With DFT (PBE), we obtain for inverse spinel magnesium orthostannate (Imma, #74) an average electron effective mass of 0.30 m₀.

With DFT (PBE), we obtain for intermetallic LaFe2GaSn2 (P21/m, #11) a net spin moment of 0.00 μ_B/atom.